DFT results

crystal, symmetry, case, functional, remark, result
NbZrN2, P4/mmm, -, rev-vdW-DF2, -, mean density of states in a window of roughly ±0.2 eV centred on E_F 0.452 states/eV per atom; average v_F 8.292 10⁵ m/s
InCuO2, R3m, at 1.5 GPa, DFT (PBE), -, mean density of states in a window of roughly ±0.2 eV centred on E_F 0.394 states/eV per atom; average v_F 1.875 10⁵ m/s
TaFeSr2O6, P4/mmm, -, LAK, -, mean density of states in a window of roughly ±0.2 eV centred on E_F 0.106 states/eV per atom; spin polarization near E_F -62.57 %; largest local spin magnetic moment μ_spin 4.147 Bohr magnetons
SnAg, Pm-3m, on the lattice of AgPb, DFT (PBE), -, mean density of states in a window of roughly ±0.2 eV centred on E_F 0.397 states/eV per atom; average v_F 10.88 10⁵ m/s; c11 37.88 GPa; c12 41.90 GPa; c44 4.11 GPa
Ni3IrSi2, P-3m1, -, WC, -, mean density of states in a window of roughly ±0.2 eV centred on E_F 0.405 states/eV per atom
NbScGe4, F222, -, r2SCAN meta-GGA, -, mean density of states in a window of roughly ±0.2 eV centred on E_F 0.318 states/eV per atom
fluorite-type Al2Pt, Fm-3m, +1% biaxial strain in the (001) plane, rVV10, -, mean density of states in a window of roughly ±0.2 eV centred on E_F 0.397 states/eV per atom; average v_F 9.820 10⁵ m/s
CdHgS2, P4/mmm, on the lattice of HgZnS2, DFT (PBEsol), -, mean density of states in a window of roughly ±0.2 eV centred on E_F 0.245 states/eV per atom; average v_F 6.102 10⁵ m/s
Cu2CaSrSe4, P4/mmm, -0.75% biaxial strain in the (100) plane, DFT (PBE), -, "mean density of states in a window of roughly ±0.2 eV centred on E_F 0.318 states/eV per atom; strain energy E_s 0.721 meV per atom; average in-plane normal stress (+ tensile, − compressive) -0.562 GPa"
hcp Ir, P63/mmc, -, PBE+SOC, -, mean density of states in a window of roughly ±0.2 eV centred on E_F 1.208 states/eV per atom
Fe2PI, R-3m, -, DFT (PBEsol), -, mean density of states in a window of roughly ±0.2 eV centred on E_F 0.959 states/eV per atom; average v_F 2.040 10⁵ m/s; spin polarization near E_F -40.78 %; largest local spin magnetic moment μ_spin 0.968 Bohr magnetons
Ag3P, P6_3/mmc, -, DFT (PBE), -, mean density of states in a window of roughly ±0.2 eV centred on E_F 0.167 states/eV per atom
PtIrW2, Pmm2, -, r2SCAN meta-GGA, -, mean density of states in a window of roughly ±0.2 eV centred on E_F 0.450 states/eV per atom; average v_F 5.826 10⁵ m/s
Ba3Sr2Bi3, P-4m2, -, PBE+D3(BJ), -, mean density of states in a window of roughly ±0.2 eV centred on E_F 0.589 states/eV per atom
PbYPS, P4/mmm, +1.2% biaxial strain in the (001) plane, DFT (PBE), -, "mean density of states in a window of roughly ±0.2 eV centred on E_F 0.068 states/eV per atom; strain energy E_s 3.805 meV per atom; average in-plane normal stress (+ tensile, − compressive) 2.106 GPa"
HfPbH6, R-3m, on the lattice of BaHfH6, r2SCAN meta-GGA, -, mean density of states in a window of roughly ±0.2 eV centred on E_F 0.246 states/eV per atom
MoW, Cmmm, +1.5% biaxial strain in the (010) plane, PW91, -, "mean density of states in a window of roughly ±0.2 eV centred on E_F 0.563 states/eV per atom; average v_F 7.511 10⁵ m/s; average in-plane normal stress (+ tensile, − compressive) 6.451 GPa"
InBSb2, P-4m2, -, RPBE, doubtful, mean density of states in a window of roughly ±0.2 eV centred on E_F 0.106 states/eV per atom
Al4Ti, R-3m, on the lattice of CoAl4, DFT (PBEsol), -, mean density of states in a window of roughly ±0.2 eV centred on E_F 0.537 states/eV per atom
Ni4Co2FeMn, Pmm2, -, rSCAN, -, mean density of states in a window of roughly ±0.2 eV centred on E_F 0.658 states/eV per atom; spin polarization near E_F -56.13 %; largest local spin magnetic moment μ_spin 3.605 Bohr magnetons
MoTi2S4Se2, -, "2D sheet, on the lattice of W2MoS4Se2", DFT (PBE), -, mean density of states in a window of roughly ±0.2 eV centred on E_F 0.558 states/eV per atom
VPtTe4, P2/m, at 8 GPa, DFT (PBEsol), -, mean density of states in a window of roughly ±0.2 eV centred on E_F 0.543 states/eV per atom; spin polarization near E_F 37.57 %; largest local spin magnetic moment μ_spin 1.400 Bohr magnetons
RbBi2, Fd-3m, -, revPBE, doubtful, mean density of states in a window of roughly ±0.2 eV centred on E_F 0.655 states/eV per atom
PtHfGe2, Pmn2_1, +1% biaxial strain in the (001) plane, DFT (PBE), -, "mean density of states in a window of roughly ±0.2 eV centred on E_F 0.392 states/eV per atom; strain energy E_s 1.687 meV per atom; average in-plane normal stress (+ tensile, − compressive) 1.546 GPa"
Pb2CoHgO4, P4/mmm, -, DFT (PBE), -, mean density of states in a window of roughly ±0.2 eV centred on E_F 0.508 states/eV per atom; spin polarization near E_F -51.42 %; largest local spin magnetic moment μ_spin 1.371 Bohr magnetons
MgTi, P4/mmm, -, DFT (PBEsol), -, mean density of states in a window of roughly ±0.2 eV centred on E_F 1.061 states/eV per atom; average v_F 3.128 10⁵ m/s; spin polarization near E_F -1.12 %; largest local spin magnetic moment μ_spin 0.705 Bohr magnetons; energy relative to the CuPt-type phase 29.15 meV per atom
Pb2NbZrO6, P4/mmm, -1% biaxial strain in the (001) plane, r2SCAN meta-GGA, -, "mean density of states in a window of roughly ±0.2 eV centred on E_F 0.360 states/eV per atom; strain energy E_s 2.901 meV per atom; average in-plane normal stress (+ tensile, − compressive) -3.623 GPa"
VPt2Se4Te2, C2/m, -, DFT (PBE), -, mean density of states in a window of roughly ±0.2 eV centred on E_F 0.551 states/eV per atom; spin polarization near E_F 61.97 %; largest local spin magnetic moment μ_spin 1.471 Bohr magnetons
Nb3W, P4/mmm, +1.6% biaxial strain in the (100) plane, DFT (PBEsol), -, "mean density of states in a window of roughly ±0.2 eV centred on E_F 1.055 states/eV per atom; strain energy E_s 4.735 meV per atom; average in-plane normal stress (+ tensile, − compressive) 2.868 GPa"
Ta2WCN2, Pm, +2.4% uniaxial strain along [001], DFT (PBEsol), -, mean density of states in a window of roughly ±0.2 eV centred on E_F 0.150 states/eV per atom
InTlK2, F-43m, -, DFT-LDA, -, mean density of states in a window of roughly ±0.2 eV centred on E_F 0.272 states/eV per atom; average v_F 5.299 10⁵ m/s
L12 AuPd3, -, -, DFT (PBEsol), -, mean density of states in a window of roughly ±0.2 eV centred on E_F 1.274 states/eV per atom